Computed values

Formula & Space group & Method & Average interband contribution to Im(ε) in the 800–2500 nm range \\
\hline
MoPt5Zn4 & P4/mmm & r2SCAN & 45 \\